DFT results

At the HSE06 level, the (11-20) surface of Ti2AgAl3 (space group P3m1) (8.7 Å film) (remark: doubtful: it includes the strain energy of another functional's geometry) shows a surface energy of 1.42 J/m2.
At the HSE06 level, the (100) surface plane of Nb₃Si₂ (space group P4/mbm) (6.7 Å thick film) (remark: doubtful: it includes the strain energy of another functional's geometry) shows a surface energy of 2.81 J/m2.
According to HSE06, the (110) surface of CaSc4Zn5 (space group P4/mmm) (9.5 Å film) (remark: doubtful: it includes the strain energy of another functional's geometry) has a surface energy of 1.23 J/m2.
At the HSE06 level, the (112̄0) surface plane of BaSrPtZn (space group R3m) (8.9 Å thick film) (remark: doubtful: it includes the strain energy of another functional's geometry) shows a surface energy of 0.51 J/m2.